When a gallium-for-antimony substitution in Cu₂Sb (P4/nmm, #129) (1 in 8) is calculated with r2SCAN meta-GGA, the substitution energy is 0.1 eV.